Computed values

| Formula | System | Functional | Remark | Total electron-impact ionization cross section at 10 eV [Å²] | Total electron-impact ionization cross section at 12 eV [Å²] | Total electron-impact ionization cross section at 15 eV [Å²] | Total electron-impact ionization cross section at 20 eV [Å²] | Total electron-impact ionization cross section at 30 eV [Å²] | Total electron-impact ionization cross section at 50 eV [Å²] |
|---|---|---|---|---|---|---|---|---|---|
| gaseous SiMe3I | name: iodotrimethylsilane | binary-encounter-Bethe (BEB) theory on G0W0 levels//ωB97X-D3(BJ) | not checked against measurements | 0.224 | 1.36 | 3.73 | 8.36 | 14.3 | 18.3 |